Computed values

Ir3Co4 (space group R3m), +1% uniaxial strain along [1-100]
functional: DFT-r2SCAN
total magnetic moment per atom: 1.2 Bohr magnetons per atom

Mo2ReSe4Te2 (space group P3m1, no. 156)
functional: r2SCAN+rVV10
total magnetic moment per atom: 0.1 Bohr magnetons per atom